Ru(EtCp)(dmpd) adsorbed on Ru(0001) precovered with 7.5 O per nm², 1.59 nm² cell, dmpd: 2,4-dimethylpentadienyl; rev-vdW-DF2; q_Bader(ads) 0.47 e; adsorption-induced work function change -1.75 eV; highest harmonic wavenumber of the adsorbate 3148 cm^-1
TMA/Ni(111) (clean surface), molecularly adsorbed at 1.20 per nm²; r2SCAN+rVV10 (remark: at best metastable, as a reacted form is lower in r2SCAN+rVV10); total Bader charge summed over the adsorbate atoms, net of nuclear charge 0.45 e; work function change upon adsorption -0.74 eV; modulus of the adsorbate's Hirshfeld-projected spin magnetic moment 0.00 Bohr magnetons
Hf(NMe2)4 adsorbed on hydroxylated bixbyite In2O3(111), with 3.4 bridging OH per nm², molecularly adsorbed at 0.56 per nm²; r2SCAN+rVV10 (remark: at best metastable, as a reacted form is lower in r2SCAN+rVV10; a bond of the surface opens); total Bader charge summed over the adsorbate atoms, net of nuclear charge 0.16 e; ΔE_vac on adsorption 0.20 eV
CH2N adsorbed on the N-precovered Al-terminated θ-CuAl2(001) surface (8.2 N atoms/nm²), surface cell area 1.46 nm²; rev-vdW-DF2 (remark: the surface itself rearranges; the layer rearranges into a higher form than its reference, and a lower one may exist; the search may have missed a lower arrangement of the layer; may include a further rebuilding of the surface); q_Bader(ads) -2.17 e; adsorption-induced work function change -0.15 eV; highest harmonic wavenumber of the adsorbate 2915 cm^-1
butanal adsorbed on amorphous HfO2 with 6.7 OH per nm², molecularly adsorbed at 0.84 per nm²; r2SCAN+rVV10 (remark: one small patch, and a learned potential made the glass; a bond of the surface opens); total Bader charge summed over the adsorbate atoms, net of nuclear charge -0.14 e; ΔE_vac on adsorption -0.05 eV
SiH2N(CH3)2 adsorbed on Mo(321); rev-vdW-DF2; q_Bader(ads) -0.60 e; ΔΦ upon adsorption (1 adsorbate per 1.11 nm²) -0.52 eV; highest harmonic wavenumber of the adsorbate 3010 cm^-1
HNEt2 adsorbed on bare α-Al2O3(0001), molecularly adsorbed at 0.73 per nm²; r2SCAN+rVV10; total Bader charge summed over the adsorbate atoms, net of nuclear charge 0.02 e; ΔE_vac on adsorption -0.69 eV
Ir(PF3)4 adsorbed on Si-terminated IrSi(011) (axes b < a < c); rev-vdW-DF2 (remark: some starts fell apart, so it may be short-lived); q_Bader(ads) -0.46 e; ΔΦ upon adsorption (1 adsorbate per 1.57 nm²) 0.13 eV; highest harmonic wavenumber of the adsorbate 890 cm^-1